First-principles data

wurtzite AlN [P63mc], V substituting for Al, 1 in 36 / r²SCAN / net spin moment of the cell 2 μB / largest spin moment on one atom 1.574 μB
Cl4 Na1 O1 Ta1, Vac_Ta^{×} defect in a sheet, periodic cell with 28 atoms / r²SCAN / net spin moment of the cell 1 μB / largest spin moment on one atom 0.284 μB
In7P3As4 [R3], Si substituting for P, 1 in 6 / GGA-PBEsol (remark: doubtful) / net spin moment of the cell 0.152 μB / largest spin moment on one atom 0.021 μB
LiNbO3-type lithium tantalate, Bi_Li defect, 12.5% Bi-doped / GGA-PBEsol (remark: doubtful: the moment doesn't fit the electron count, so bands are partly filled on this k-mesh) / net spin moment of the cell 0.661 μB / largest spin moment on one atom 0.058 μB